Crystal & Theory & Result \\
\hline
cubic TiN(100) on a cubic YNiBi(100) substrate & r²SCAN+rVV10 & minimum interfacial distance 1.84 angstrom; interface dipole Δ -0.777 eV \\
hexagonal Mg(0001) on a tetragonal MgGeAs$_2$(110) substrate & r²SCAN+rVV10 & minimum interfacial distance 2.65 angstrom; interface dipole Δ -0.534 eV \\
TaN(10-10) [P-6m2] on a cubic AlP(110) substrate & r²SCAN+rVV10 & minimum interfacial distance 1.78 angstrom; interface dipole Δ 0.806 eV \\
cubic Ag(110) on a cubic ZnAl$_2$O$_4$(110) substrate & r²SCAN+rVV10 & minimum interfacial distance 2.27 angstrom; interface dipole Δ -0.312 eV \\
cubic Al(100) on an orthorhombic LaLuO$_3$(100) substrate & r²SCAN+rVV10 & minimum interfacial distance 1.79 angstrom; interface dipole Δ 1.59 eV \\
cubic La$_2$Hf$_2$O$_7$(110) on a cubic C(110) substrate & r²SCAN+rVV10 & minimum interfacial distance 1.38 angstrom \\
cubic LaH$_2$(110) on a cubic RbCl(110) substrate & r²SCAN+rVV10 & minimum interfacial distance 2.83 angstrom; interface dipole Δ 0.433 eV \\
cubic TiW(110) [bcc (110)] on a tetragonal CdZnTe$_2$(100) [zincblende (110)] substrate & r²SCAN+rVV10 & minimum interfacial distance 2.58 angstrom; interface dipole Δ 0.728 eV \\
tetragonal Sr$_4$P$_2$O(110) on a cubic Si(111) substrate, fit 3 & r²SCAN+rVV10 & minimum interfacial distance 2.27 angstrom \\
I-42d ZnSiAs2(110) on I4mm Pb2ZrTiO6(100) [perovskite (110)] & r²SCAN+rVV10 & minimum interfacial distance 1.65 angstrom \\
hexagonal Yb$_3$Si$_5$(10-10) on a hexagonal CdS(10-10) substrate & r²SCAN+rVV10 & minimum interfacial distance 2.65 angstrom; interface dipole Δ -1.96 eV \\
cubic Ag(100) on a monoclinic NdS$_2$(100) substrate & r²SCAN+rVV10 & minimum interfacial distance 2.71 angstrom; interface dipole Δ -0.456 eV \\
hexagonal C(0001) on a monoclinic XeF$_3$(10-1) substrate & r²SCAN+rVV10 & minimum interfacial distance 2.89 angstrom; interface dipole Δ -0.947 eV \\
cubic Ag(110) on a tetragonal AlGaAs$_2$(100) [zincblende (110)] substrate & r²SCAN+rVV10 & minimum interfacial distance 2.55 angstrom; interface dipole Δ -0.442 eV \\
hexagonal Hf(10-11) on a cubic BeTe(110) substrate & r²SCAN+rVV10 & minimum interfacial distance 2.57 angstrom; interface dipole Δ 0.0413 eV \\
Pnma Co2Si(100) on C2/m Ca3V2O8(100) & r²SCAN+rVV10 & minimum interfacial distance 1.80 angstrom; interface dipole Δ 0.611 eV \\
cubic Ir(110) on an orthorhombic YAlO$_3$(001) substrate & r²SCAN+rVV10 & minimum interfacial distance 1.99 angstrom; interface dipole Δ 0.361 eV \\
Fm-3m Cu(111) on R3c LiTaO3(11-20) & r²SCAN+rVV10 & minimum interfacial distance 1.95 angstrom; interface dipole Δ 0.788 eV \\
cubic Cu(100) on an orthorhombic K$_2$PtS$_2$(001) substrate & r²SCAN+rVV10 & minimum interfacial distance 3.32 angstrom; interface dipole Δ 2.54 eV \\
trigonal SrMg$_2$Sb$_2$(0001) on a cubic SiC$_2$N$_4$(111) substrate & r²SCAN+rVV10 & minimum interfacial distance 2.13 angstrom \\
hexagonal GaN(11-20) on a cubic C(100) substrate & r²SCAN+rVV10 & minimum interfacial distance 1.30 angstrom \\
P-6m2 WC(11-20) on Cmc21 Si2N2O(100) & r²SCAN+rVV10 & minimum interfacial distance 2.03 angstrom; interface dipole Δ -0.686 eV \\
cubic YPd$_3$(100) on a tetragonal AgIn$_5$Se$_8$(001) substrate & r²SCAN+rVV10 & minimum interfacial distance 2.44 angstrom; interface dipole Δ -1.77 eV \\
Pm-3m NdHg(110) on P-3m1 ZrSe2(0001) & r²SCAN+rVV10 & minimum interfacial distance 2.85 angstrom; interface dipole Δ -1.82 eV \\